DFT results

the gas-phase dissociation ZnCl(OCH2CF3)⁺ → Zn(OCH2CF3)⁺ (rearranged) + Cl; ωB97M-V//ωB97X-D3(BJ) (remark: not checked against measurements); ΔE_diss(0 K): 2.51 eV
Si2CN4 in Aea2, orthorhombic, P_C; r2SCAN with HSE06 band edges + a polaron self-interaction correction (remark: the host's gap may be too narrow; this method missed its lab check); trap level E_t − E_v (-/0): 2.91 eV; trap depth E_c − E_t (-/0): 2.86 eV